Simulation summary

We ran r²SCAN on S dopant on the interfacial As site of the TiN(001)/In0.5Ga0.5As(001) contact (0.72·10¹⁴ at./cm²) (remark: the reference site may not be converged; an idealized interface; this method failed its lab check on Si and Ge) and found that its impurity segregation energy (interface minus bulk In0.5Ga0.5As) is -1.14 eV.
When NiSi(101)/Si(111) interface with Bi substituted for Si (1.95·10¹⁴ at./cm²) is calculated with r²SCAN (remark: an idealized interface; this method failed its lab check), the impurity energy at the interface relative to the Si interior is -1.02 eV, the impurity segregation energy (interface minus bulk NiSi) is -1.85 eV, the transfer energy from bulk Si to bulk NiSi is 0.83 eV and the n-SBH shift relative to the undoped interface is -0.01 eV.
When Ti in place of Mo at the interface of MoSi2(110) on Si(001) (0.56×10¹⁴ per cm²) is calculated with r²SCAN (remark: another sort of site lies lower; an idealized interface; this method failed its lab check), the impurity segregation energy (interface minus bulk MoSi2) is -0.33 eV and the n-SBH shift relative to the undoped interface is -0.02 eV.
We ran r²SCAN on the GeO2/Ge(001) heterojunction with C replacing an interfacial Ge atom (0.78·10¹⁴ at./cm²) (remark: an idealized interface; this method failed its lab check) and found that its impurity energy at the interface relative to the Ge interior is -0.89 eV and its ΔV_dopant (electron energy, GeO2 − Ge) is -0.01 eV.
We ran HSE06 on HfSi2(010)/Si(001) interface with P substituted for Si (1.69·10¹⁴ at./cm²) (remark: the contact is strongly strained; an idealized interface; the same calculation in r2SCAN failed its lab check) and found that its impurity energy at the interface relative to the Si interior is -0.86 eV, its impurity segregation energy (interface minus bulk HfSi2) is -0.20 eV and its transfer energy from bulk Si to bulk HfSi2 is -0.66 eV.
When scandium sitting on aluminum or gallium sites where the AlN layer meets the underlying GaN(0001) (2.85·10¹⁴ at./cm²) is calculated with HSE06, the impurity segregation energy (interface minus bulk GaN) is -0.09 eV, the impurity segregation energy (interface minus bulk AlN) is 0.04 eV, the partitioning energy (bulk AlN minus bulk GaN) is -0.14 eV and the change in the band discontinuities ΔEv and ΔEc (AlN minus GaN) is -0.03 eV.
We ran r²SCAN on O as an interstitial at the interface of NiGe(010) on Ge(001) (1.55×10¹⁴ per cm²) (remark: another sort of site lies lower; an idealized interface; this method failed its lab check) and found that its impurity energy at the interface relative to the Ge interior is -0.43 eV, its impurity segregation energy (interface minus bulk NiGe) is -1.63 eV and its transfer energy from bulk Ge to bulk NiGe is 1.19 eV.
We ran r²SCAN on Te in place of N at the interface of TiN(111) on GaN(10-10) (3.03×10¹⁴ per cm²) (remark: the contact is strongly strained; the reference site may not be converged; a lone dopant may differ; an idealized interface; this method failed its lab check on Si and Ge) and found that its impurity segregation energy (interface minus bulk GaN) is -3.82 eV, its impurity segregation energy (interface minus bulk TiN) is -5.32 eV and its partitioning energy (bulk TiN minus bulk GaN) is 1.50 eV.